DFT results

When Hf on a lattice site in Si (with the pure elements as reservoirs) is calculated with HSE (remark: not converged with the cell's size; a hybrid suits this metal reservoir poorly; not checked against measurements), the formation energy at the VBM for charge state +1 is 2.33 eV.

When a Mg interstitial in alpha-quartz SiO<sub>2</sub> (space group P3<sub>2</sub>21, No. 154) (in the growth that favours it most, with chemical potentials relative to the elements of -1.75 eV for Mg) is calculated with r²SCAN with HSE06 band edges (remark: a lower state may be missing; an unsure finite-size correction; not checked against measurements), the formation energy at the VBM for charge state +2 is -6.36 eV and the ΔH<sub>f</sub> (E<sub>F</sub> = E<sub>VBM</sub> + E<sub>g</sub>/2) is 1.43 eV.

When a Mo interstitial in monoclinic As<sub>2</sub>Se<sub>3</sub> (space group P2<sub>1</sub>/c, No. 14) (with the pure elements as reservoirs) is calculated with HSE (remark: a lower state may be missing; a hybrid suits this metal reservoir poorly; not checked against measurements), the formation energy at the VBM for charge state -2 is 4.32 eV.

We ran r²SCAN with HSE06 band edges + a polaron self-interaction correction on an Ag dopant on a Sc site in ScAl<sub>7</sub>N<sub>8</sub> (space group Cm, No. 8) (an ordered alloy, in the growth that favours it most, with chemical potentials relative to the elements of 0 eV for Ag and -3.33 eV for Sc) (remark: the host itself is unstable; the chemical potentials are unsure; not checked against measurements) and found that its formation energy at the VBM for charge state -1 is 6.91 eV and its ΔH<sub>f</sub> (E<sub>F</sub> = E<sub>VBM</sub> + E<sub>g</sub>/2) is 4.24 eV.

When an Al dopant on a Mo site in rhombohedral MoS<sub>2</sub> (in the growth that favours it most, with chemical potentials relative to the elements of -3.15 eV for Al and -2.97 eV for Mo) is calculated with r²SCAN+rVV10 with HSE06 band edges (remark: not checked against measurements), the formation energy at the VBM for charge state +1 is 3.70 eV, the formation energy at the VBM for charge state 0 is 3.29 eV, the formation energy at the VBM for charge state -1 is 3.67 eV, the formation energy at the VBM for charge state -2 is 4.53 eV and the ΔH<sub>f</sub> (E<sub>F</sub> = E<sub>VBM</sub> + E<sub>g</sub>/2) is 2.96 eV.

We ran r²SCAN with HSE06 band edges on a Cu dopant on a Ti site in Pb<sub>2</sub>ZrTiO<sub>6</sub> (space group R3m, No. 160) (in the growth that favours it most, with chemical potentials relative to the elements of -0.47 eV for Cu and -8.05 eV for Ti) (remark: not checked against measurements) and found that its formation energy at the VBM for charge state -1 is 2.89 eV, its formation energy at the VBM for charge state -2 is 4.37 eV, its formation energy at the VBM for charge state -3 is 6.92 eV and its ΔH<sub>f</sub> (E<sub>F</sub> = E<sub>VBM</sub> + E<sub>g</sub>/2) is 0.49 eV.

We ran HSE on Se on O's site in monoclinic HfO2 (space group P21/c) (on the 4e site with 3 Hf + 1 O neighbours at a mean 2.19 Å, with the pure elements as reservoirs) (remark: an unsure finite-size correction; not checked against measurements) and found that its formation energy at the VBM for charge state +6 is -2.58 eV.

When As on Ge's site in α-quartz GeO2 (space group P3121) (in the growth that favours it most, with chemical potentials relative to the elements of -1.32 eV for As and -2.83 eV for Ge) is calculated with r²SCAN with HSE06 band edges (remark: not checked against measurements), the formation energy at the VBM for charge state +1 is -2.94 eV, the formation energy at the VBM for charge state 0 is 1.55 eV, the formation energy at the VBM for charge state -1 is 5.41 eV and the ΔH<sub>f</sub> (E<sub>F</sub> = E<sub>VBM</sub> + E<sub>g</sub>/2) is -0.20 eV.

We ran r²SCAN with HSE06 band edges on Si on O's site in α-Al2O3 (space group R-3c) (in the growth that favours it most, with chemical potentials relative to the elements of 0 eV for Si and -5.51 eV for O) (remark: an unsure finite-size correction; not checked against measurements) and found that its formation energy at the VBM for charge state +5 is -10.84 eV, its formation energy at the VBM for charge state +4 is -9.85 eV, its formation energy at the VBM for charge state +3 is -5.48 eV and its ΔH<sub>f</sub> (E<sub>F</sub> = E<sub>VBM</sub> + E<sub>g</sub>/2) is 6.37 eV.

We ran r²SCAN with HSE06 band edges + a hydrogenic model with r²SCAN's band mass on a Na interstitial in ZnInGaO<sub>4</sub> (space group R3m, No. 160) (in the growth that favours it most, with chemical potentials relative to the elements of -1.35 eV for Na) (remark: a lower state may be missing; not checked against measurements) and found that its formation energy at the VBM for charge state 0 is 1.95 eV.

When interstitial Cl in zinc-blende GaSb (space group F-43m) (with the pure elements as reservoirs) is calculated with HSE (remark: an unsure finite-size correction; a lower state may be missing; not converged with the cell's size; not checked against measurements), the formation energy at the VBM for charge state +1 is 0.81 eV.

We ran r²SCAN with HSE06 band edges on Al on Ga's site in alpha-Ga2O3 (space group R-3c) (in the growth that favours it most, with chemical potentials relative to the elements of -3.27 eV for Al and -0.17 eV for Ga) (remark: not checked against measurements) and found that its formation energy at the VBM for charge state +2 is -0.60 eV, its formation energy at the VBM for charge state 0 is 0.11 eV and its ΔH<sub>f</sub> (E<sub>F</sub> = E<sub>VBM</sub> + E<sub>g</sub>/2) is 0.11 eV.

We ran r²SCAN+rVV10 with HSE06 band edges on Ge on W's site in 2H-WS2 (space group P63/mmc) (in the growth that favours it most, with chemical potentials relative to the elements of -1.2 eV for Ge and -2.74 eV for W) (remark: the defect may not keep this charge in a larger cell; not checked against measurements) and found that its formation energy at the VBM for charge state +2 is 4.73 eV.

When a Cd dopant on a Zr site in polar orthorhombic ZrO<sub>2</sub> (in the growth that favours it most, with chemical potentials relative to the elements of -1.42 eV for Cd and -8.99 eV for Zr) is calculated with r²SCAN with HSE06 band edges (remark: not checked against measurements), the formation energy at the VBM for charge state 0 is 3.48 eV, the formation energy at the VBM for charge state -1 is 4.51 eV, the formation energy at the VBM for charge state -2 is 5.62 eV and the ΔH<sub>f</sub> (E<sub>F</sub> = E<sub>VBM</sub> + E<sub>g</sub>/2) is 0.12 eV.

When a B interstitial in ζ-Nb<sub>2</sub>O<sub>5</sub> (in the growth that favours it most, with chemical potentials relative to the elements of -1.87 eV for B) is calculated with r²SCAN with HSE06 band edges (remark: a lower state may be missing; not checked against measurements), the formation energy at the VBM for charge state +3 is -8.89 eV and the ΔH<sub>f</sub> (E<sub>F</sub> = E<sub>VBM</sub> + E<sub>g</sub>/2) is -2.80 eV.

We ran r²SCAN with HSE06 band edges on interstitial B in ferroelectric LiTaO3 (space group R3c) (in the growth that favours it most, with chemical potentials relative to the elements of -0.62 eV for B) (remark: a lower state may be missing; not checked against measurements) and found that its formation energy at the VBM for charge state +3 is -10.18 eV, its formation energy at the VBM for charge state +1 is -0.94 eV, its formation energy at the VBM for charge state 0 is 4.37 eV, its formation energy at the VBM for charge state -1 is 9.07 eV and its ΔH<sub>f</sub> (E<sub>F</sub> = E<sub>VBM</sub> + E<sub>g</sub>/2) is -2.03 eV.